Calculations on HfO2:Lu (Pca2₁, 6.25% cation-site substitution, 1.56% of O sites vacant for charge balance) (lattice-matched to the polar phase's (001) plane under -2% biaxial strain, own minimum-energy orientation, cation disorder from a single Hf30Lu2O63 SQS) with r²SCAN (remark: not checked against measurements) yield a shortest cell edge in the pseudocubic setting of 4.940 Å, a length of the middle pseudocubic axis of 5.149 Å and a longest edge of the pseudocubic cell of 5.276 Å.
With rev-vdW-DF2, we obtain for the band of the antisymmetric C-H stretch of CH3 bonded to N (mixed with the antisymmetric C-H stretch of CH3 bonded to C; the higher in wavenumber of 2 such; 2 modes per cell) at the reacting site after the step Si-H* + Mo(NtBu)2(NMe2)2 → Si-Mo(NtBu)2(NMe2)* + HNMe2 on H-terminated Si(100)-(2×1) (one H per dimer atom) (A_cell = 1.2 nm²) (remark: the product may have lower forms) an average interatomic distance in the bonds that stretch of 1.100 Å.
Calculations on reconstructed clean C54-TiSi2(001) after adsorption of 23.0 F per nm² (A = 1.57 nm² per surface cell) with r2SCAN+rVV10 (remark: a rebuilt layer, which a real surface needn't reach; r2SCAN+rVV10's magnetism here may be an artefact) yield a broken backbonds per supercell of 51.
Calculations on a surface O atom (bonded to 3 Zr, and to Ti of the adsorbate; 1.0 Å below the adsorbate-free surface's top heavy atom) beside the adsorbed product of the step O-H* + Ti(NMe2)4 → O-Ti(NMe2)3* + HNMe2 on hydroxylated m-ZrO2(-111) slab with 4.5 bridge-bonded OH per nm² of surface (θ = 0.75 nm⁻²) with r2SCAN+rVV10 (remark: the product may have lower forms) yield a shortest O–Zr bond length of 2.20 Å, a length of the longest oxygen–zirconium bond of 2.32 Å and a distance from surface O to the bonded Ti atom of the adsorbate of 2.09 Å.
Calculations on a silicon monovacancy near the interface of Al2O3 with the (001) face of silicon (Si region, 4.6 Å from its upper (001) boundary with Al2O3 (interface no. 1), 4 Si in the site's first coordination shell) with HSE (remark: one site in one model; one charge is only metastable; a nearby site is lower; a lower state of another sort isn't counted; not converged with the cell's size; this method missed its lab check) yield an unrelaxed charge transition level (+2 → +1, initial-state geometry) with respect to the valence band top of Si of -0.02 eV, a lattice relaxation energy following the vertical +2 → +1 transition of 0.20 eV and a mass-weighted structural difference between the equilibrium geometries in charge states +2 and +1 of 2.2 amu^½ Å.
Calculations on a Cl atom (bonded to Ta, and to Ge of the surface) of intact adsorbed TaCl5 on clean Ge(100)-p(2×2) with buckled dimers (θ = 0.78 nm⁻²) with HSE06 ΔSCF on r2SCAN+rVV10 geometries (remark: its lab check passed, but had no case like this) yield a Cl 2p3/2 core-level binding energy (CLBE, from the surface's pre-adsorption vacuum level, aligned to one measured peak) of 203.65 eV.
With r2SCAN+rVV10, we obtain for an isolated slab with 8 metal-atom layers built from bulk ferroelectric Pca21 Hf0.5Zr0.5O2 in the (101) orientation (P along c, Hf and Zr ordered on alternate planes, F substituted for 3 O per 37 Å² on each face, 2 F per O removed) (remark: not checked against measurements; includes the effect of the field from its faces' net charge; it may have no barrier to the lower form; only metastable) an area-normalized excess energy ΔE/2A (average of both faces, relative to the crystal and free HF and H2O at 0 K) of -0.847 J/m^2, an energy measured from bulk monoclinic (P21/c) and reservoirs of free HF and H2O at 0 K of -204.4 meV per cation and an energy relative to the most stable structure found for this film of 39 meV per cation.
Calculations on Na interstitial in a-Ti35Al15N50 (geometry-optimized from the largest cavities, site average) with r²SCAN (remark: a learned potential made the glass) yield a Bader partial charge of sodium at rest, not at the saddle point of 0.81 e, an atoms-in-molecules (AIM) volume of Na at its stable site of 7.2 Å^3, a magnetic moment of Na at rest (not at a saddle point) of 0 μ_B and a first-neighbour distance of the Na atom at its local energy minimum of 2.26 Å.
Calculations on the gas-phase oxidative addition IrCp + CH3OH → IrH(CH3O)Cp with PW6B95-D3(BJ)//ωB97X-D3(BJ) (remark: the same calculation in ωB97M-V missed its lab check on activation energies; strong spin-orbit coupling is left out) yield a ΔH‡(298 K) relative to separated reactants on the triplet surface of -44.3 kJ mol⁻¹.
With PBEsol (partly with r2SCAN force constants) + T-matrix and Boltzmann transport, we obtain for Co_C in beta-SiC (spin-1/2 defects of charge +2 at 1×10²⁰ cm⁻³, off-site Co in a vacancy-interstitial-type geometry, free-carrier scattering omitted) (remark: the same calculation in r2SCAN missed its lab check on dopants that give free carriers; leaves out scattering by the defect's spin or reorientation; may not be converged in the phonon mesh; from a small supercell, whose images affect the defect strongly; the force constants are rough; sensitive to a small gap between the defect's levels) a lattice thermal conductivity at 300 K with defect scattering from the mass difference only of 249 W m⁻¹ K⁻¹.
Calculations on the reaction Ni(tmeda)Cl2* → NiCl2* + tmeda* on Al/Ni-terminated NiAl(110) precovered with 7.3 CH3 per nm² (1.64 nm² cell, tmeda: tetramethylethylenediamine) with rev-vdW-DF2 (remark: this method missed its lab check on clean surfaces' barriers; DFT didn't follow the whole path) yield a forward activation barrier from the adsorbed reactant of 0.76 eV.
Calculations on the aqueous reaction GeH3-OH + H3O⁺ (acid hydrolysis of the Ge-O bond) (microsolvated by 3 extra waters, 1 mol/L etchant, associative route) with ωB97M-V/C-PCM//B3LYP-D4 (remark: this method missed its lab check; the change with temperature is unreliable) yield a log10 of the Eyring rate constant per bond (s⁻¹) at 80 °C and 1 M etchant of 6.6 and a log10 of the Eyring rate constant per bond (s⁻¹) at 160 °C and 1 M etchant of 6.3.